Calculated properties

r2SCAN+rVV10 gives IrTaNbO7 [P21/c] a formation energy of -2.4 eV/atom.

HSE predicts that MgAl2SiN4 [Pc] has a formation energy of -1.4 eV/atom.

r²SCAN gives BaMnSbSe4 [C2] a formation energy of -1.0 eV/atom.

r2SCAN+rVV10 predicts that NbO(SeO3)F [P2_1/c] has a formation energy of -2.1 eV/atom.

r2SCAN+rVV10 gives Cu2SiO3(SeO3) [P1] a formation energy of -1.4 eV/atom.

r2SCAN+rVV10 gives the rhodium vanadium sulfide RhVS3 [P2_1/m] a formation energy of -0.9 eV/atom.

r²SCAN predicts that intermetallic TiCr2Ir3 [P4_2/mcm] has a formation energy of -0.5 eV/atom.

r2SCAN+rVV10 gives Y2ZrN2S2 [C2/m] a formation energy of -2.2 eV/atom.

r2SCAN+rVV10 predicts that the strontium lutetium silver telluride SrLuAgTe3 [P2_1/m] has a formation energy of -1.4 eV/atom.

r²SCAN predicts that the strontium rhenium oxide SrReO3 [Pnma] has a formation energy of -2.3 eV/atom.

r²SCAN gives the barium beryllium silicide Ba4Be4Si19 [P-43n] a formation energy of -0.2 eV/atom.

r2SCAN+U+rVV10 predicts that Sn2OF2 [P2_1/c] has a formation energy of -2.0 eV/atom.